First-principles data

Pb3SSe2 [C2/m] was studied in SevenNet-0 (machine-learned potential), where its average volume per atom equals 29 A^3/atom.
SrNi2Ge2O7 [Cmcm] was studied in PBE+U, where its average volume per atom equals 15 A^3/atom.
Within MS2, Co2HfSi2 [I4/mmm] is found to have an average volume per atom of 13 A^3/atom.
RuCoNiAl6 [P-3m1] was studied in DFT-PBEsol, where its average volume per atom equals 15 A^3/atom.